Simulation summary

Compound & Symmetry & Case & Theory & Remark & Result \\
\hline
WPO$_5$ & No. 15 & - & DFT-HSE06 & - & electronic density of states near the Fermi level (within about 0.4 eV) 0.258 states/eV per atom \\
Sr$_2$TeBr$_2$ & No. 166 & isolated sheet, 1-layer slab & optB88-vdW & - & conduction band minimum below the vacuum level 3.1 eV \\
NaH$_2$I & No. 11 & isolated sheet, 3L & rev-vdW-DF2 & - & calculated energy gap 4.3 eV \\
AuAg$_3$ & No. 139 & - & TPSS & doubtful & electronic density of states near the Fermi level (within about 0.4 eV) 0.269 states/eV per atom \\
Ni$_8$Au$_3$ & No. 12 & - & PET-OMat-S (machine-learned potential) & - & atomic volume 13 Å³/atom \\
TaNbInC & No. 187 & (11$\bar{2}$0)-oriented surface, slab thickness = 6.3 Å & DFT-PBEsol & - & electronic density of states near the Fermi level (within about 0.2 eV) 0.590 states/eV per atom \\
ordered CdSnAs$_{1.5}$Sb$_{0.5}$ & No. 5 & neutral tin antisite on the antimony site, 32-atom supercell & DFT-PBEsol & doubtful & net spin magnetisation per cell 0.212 μ_B; largest single-site spin moment (m$_{max}$) 0.043 μ_B \\
ordered Hg$_{0.125}$Zn$_{0.875}$S$_{0.75}$Se$_{0.25}$ & No. 156 & neutral missing selenium atom (site 2 of 2), 48-atom supercell & DFT-r2SCAN & - & average outward displacement of the defect's nearest neighbors -0.324 Å; displacement d$_{max}$ of the most displaced host atom 0.492 Å \\